Compound & Symmetry & Theory & Result \\
\hline
monoclinic V₄W₃Cr₂ & C2/m & r2SCAN meta-GGA & ε2^inter(0.5 eV) 90; ε2^inter(0.75 eV) 52; ε2^inter(1 eV) 36; ε2^inter(1.25 eV) 31; ε2^inter(1.5 eV) 30; ε2^inter(2 eV) 26 \\
tetragonal HfMnRu₂ & P4/mmm & r2SCAN meta-GGA & calculated VBM–CBM gap 0.00 eV \\